Computed values

Within DFT (r2SCAN), TiTaMoRu (P4mm) is found to have a ΔEf of -0.4 eV atom⁻¹.
SrIr2B2 (Fddd) was studied in DFT (r2SCAN), where its ΔEf equals -0.7 eV atom⁻¹.
RbAuF4 (I4/mcm) was studied in DFT (r2SCAN), where its ΔEf equals -2.0 eV atom⁻¹.
Sr2LaY (P4mm) was studied in DFT (r2SCAN), where its ΔEf equals 0.1 eV atom⁻¹.
Within r2SCAN+U, Cr2Ti3Nb(PO4)6 (P1) is found to have a ΔEf of -2.7 eV atom⁻¹.
Within DFT (r2SCAN), LaPd2Au2Zn (Cmmm) is found to have a ΔEf of -0.7 eV atom⁻¹.
Within DFT (r2SCAN), Li2HgZnCl6 (R3) is found to have a ΔEf of -1.4 eV atom⁻¹.
Within r2SCAN+U, Li4Fe3V3W2O16 (P1) is found to have a ΔEf of -2.2 eV atom⁻¹.
Ni3Mn2Cr(PO4)6 (P1) was studied in r2SCAN+U, where its ΔEf equals -2.0 eV atom⁻¹.
La4OsPtBr2 (P2/m) was studied in r2SCAN+rVV10, where its ΔEf equals -1.2 eV atom⁻¹.
Ca6Al7 (R-3m) was studied in DFT (r2SCAN), where its ΔEf equals -0.2 eV atom⁻¹.
Within DFT (r2SCAN), Rh2PdPt (P4mm) is found to have a ΔEf of 0.0 eV atom⁻¹.
Sc3Ru4Sn (R-3m) was studied in DFT (r2SCAN), where its ΔEf equals -0.5 eV atom⁻¹.
Within r2SCAN+rVV10, Nb3VTe8 (P-6m2) is found to have a ΔEf of -0.5 eV atom⁻¹.
Within DFT (r2SCAN), TlFeCrS3 (P21/m) is found to have a ΔEf of -0.7 eV atom⁻¹.
Within DFT (r2SCAN), Zr2BiAs (P63/mmc) is found to have a ΔEf of -1.0 eV atom⁻¹.
Within DFT (r2SCAN), AcUPu2O8 (Pmmm) is found to have a ΔEf of -3.6 eV atom⁻¹.
Ca2YPd3 (Cmmm) was studied in DFT (r2SCAN), where its ΔEf equals -0.8 eV atom⁻¹.
Ca3ScTa3N8 (R-3m) was studied in DFT (r2SCAN), where its ΔEf equals -1.4 eV atom⁻¹.
YSc2 (R-3m) was studied in DFT (r2SCAN), where its ΔEf equals 0.1 eV atom⁻¹.
Within r2SCAN+rVV10, C16H20FeN14S2 (P-1) is found to have a ΔEf of 0.0 eV atom⁻¹.
Within DFT (r2SCAN), Sc2Ag4Zn5 (Fmmm) is found to have a ΔEf of -0.2 eV atom⁻¹.
C4H8AsOPS2 (P-1) was studied in r2SCAN+rVV10, where its ΔEf equals -0.3 eV atom⁻¹.
Within DFT (r2SCAN), NaZnO (C2/m) is found to have a ΔEf of -1.2 eV atom⁻¹.
MnGa2PoO8 (Cmmm) was studied in DFT (r2SCAN), where its ΔEf equals -1.5 eV atom⁻¹.
Within DFT (r2SCAN), K3Sr2TcO6 (C2/m) is found to have a ΔEf of -2.1 eV atom⁻¹.
Ba2Sc2Sb2P (I4/mmm) was studied in r2SCAN+rVV10, where its ΔEf equals -1.3 eV atom⁻¹.
Within r2SCAN+rVV10, SrIn2SnBr6 (R3) is found to have a ΔEf of -1.2 eV atom⁻¹.
Sr2MnPt3Sn4 (P-4m2) was studied in DFT (r2SCAN), where its ΔEf equals -0.7 eV atom⁻¹.
Within DFT (r2SCAN), Li2Ti2Ir2GaSi (P-4m2) is found to have a ΔEf of -0.8 eV atom⁻¹.
Rb10Se4S (I4/m) was studied in r2SCAN+rVV10, where its ΔEf equals -1.3 eV atom⁻¹.
Mg6NiIn2 (P-62m) was studied in DFT (r2SCAN), where its ΔEf equals -0.1 eV atom⁻¹.